Formula; Case; Theory; Remark; Result
Cl-passivated Si(001)-(2×1) with +3.0% biaxial in-plane strain; "reaction H2(g) + Cl* → H* + HCl(g) (exchange with a surface group; the two bonds swap partners) at a surface Si atom, 2.51 nm² cell"; r²SCAN+rVV10; not checked against measurements; "binding energy before reaction (negative if bound) -0.03 eV; reaction energy from separated reactants to separated products 0.79 eV; ΔE_rxn from the separated reactants to the adsorbed products, prior to desorption 0.65 eV; desorption energy of the gaseous product 0.14 eV"
OH-terminated α-cristobalite SiO2(101) (4.9 single silanols/nm²); "etch step (*NH)3SiF + H2O(g) → (*NH)2SiF(OH) + *NH2 (H2O breaking the Si-N back bond; NH in place of three of the site's O neighbours), 1.63 nm² cell"; ωB97M-V//r²SCAN+rVV10 with a CCSD(T) cluster correction; not checked against measurements; "initial-state adsorption energy E_ads (negative values indicate binding) -0.67 eV; E(product) − E(separated reactants) -0.01 eV"